{"formula": "Ho5Sb3", "sg": "P63/mcm", "case": "(10-11) surface, ending in half a plane of Ho over Sb", "xc": "r2SCAN+rVV10", "mean in-plane tensile surface stress [N/m]": 1.2}
{"formula": "SrMgPd(001)", "sg": "Pnma", "case": "outermost layer Sr, subsurface Pd", "xc": "r2SCAN", "mean in-plane tensile surface stress [N/m]": 0.6}
{"formula": "NiMn₂O₆(0001)", "sg": "P3̄1m", "case": "outermost layer a half layer of Ni, subsurface 3 O", "xc": "r2SCAN", "mean in-plane tensile surface stress [N/m]": -1.1}
{"formula": "MoN", "sg": "Pnma", "case": "(101) surface, ending in N over 2 Mo", "xc": "r2SCAN", "mean in-plane tensile surface stress [N/m]": 2.4}